Computed values

When LaIr2SnGe [No. 67] is calculated with LDA, the density of states within about 0.4 eV of the Fermi level is 0.591 states/eV per atom. When Cr3Ni12Zn [No. 123] is calculated with r²SCAN, the density of states within about 0.4 eV of the Fermi level is 1.104 states/eV per atom, the spin polarisation near the Fermi level is 29.57 % and the largest spin moment on one atom is 2.742 μB. When Cu3ZnTe4 [No. 215] is calculated with r²SCAN, the density of states within about 0.4 eV of the Fermi level is 0.579 states/eV per atom. We ran r²SCAN on tantalum-site tungsten (WTa) (site 2 of 2) in ordered Ta0.25Nb0.75P [No. 8] (1 out of 4) and found that its density of states within about 0.4 eV of the Fermi level is 0.259 states/eV per atom. When aluminum-site copper (CuAl) in NiAs-type aluminium arsenide (with 16.7% copper) is calculated with r²SCAN, the density of states within about 0.4 eV of the Fermi level is 0.345 states/eV per atom. We ran r²SCAN on Cu substituting for Zr in AlB2-type ZrB2 [P6/mmm] (12.5% Cu) and found that its density of states within about 0.4 eV of the Fermi level is 0.158 states/eV per atom. When Sr2Rh3CuGa4 [P-4m2] is calculated with vdW-DF3-opt1, the density of states within about 0.4 eV of the Fermi level is 0.521 states/eV per atom. When Pb substituting for Mg in MgLaCuGa [F-43m] (1 in 8) is calculated with GGA-PBEsol, the density of states within about 0.4 eV of the Fermi level is 0.443 states/eV per atom. When Ta3NbCo12 [P-6m2] is calculated with r2SCAN+rVV10, the density of states within about 0.4 eV of the Fermi level is 0.858 states/eV per atom. We ran r²SCAN on ScAg3Al2 [No. 194] and found that its density of states within about 0.4 eV of the Fermi level is 0.410 states/eV per atom. We ran mTASK on Mn3Ir2Pt10Ga [No. 25] (distant dopant pair) and found that its density of states within about 0.4 eV of the Fermi level is 0.631 states/eV per atom, its spin polarisation near the Fermi level is 12.53 %, its net spin moment of the cell is 13.19 μB and its largest spin moment on one atom is 4.318 μB. We ran GGA-PBEsol on Mg substituting for In (5-fold site) in CaAg2In2 [Fmmm] (1 in 12) and found that its density of states within about 0.4 eV of the Fermi level is 0.452 states/eV per atom. When Cl substituting for O in CuAl2O4 [Fd-3m] (3.12% Cl) is calculated with GGA-PBEsol, the density of states within about 0.4 eV of the Fermi level is 0.472 states/eV per atom, the spin polarisation near the Fermi level is -67.34 %, the net spin moment of the cell is 7 μB and the largest spin moment on one atom is 0.596 μB. When CaMgCu2P2 [P-3m1] is calculated with HSE06, the density of states within about 0.4 eV of the Fermi level is 0.038 states/eV per atom. When a neutral gallium vacancy defect (VGa) (12-fold site) in DyCoGa5 [No. 123] (28-atom supercell) is calculated with r²SCAN (remark: doubtful: the cells may be in different spin or electronic states, so their differences needn't come from the stated change), the density of states within about 0.4 eV of the Fermi level is 0.613 states/eV per atom, the spin polarisation near the Fermi level is -40.43 %, the net spin moment of the cell is 19.38 μB and the largest spin moment on one atom is 4.817 μB. When a neutral aluminum vacancy defect (VAl) (10-fold site) in LaFe4Al8 [No. 139] (26-atom supercell) is calculated with r²SCAN, the density of states within about 0.4 eV of the Fermi level is 0.520 states/eV per atom, the spin polarisation near the Fermi level is -39.06 % and the largest spin moment on one atom is 2.454 μB.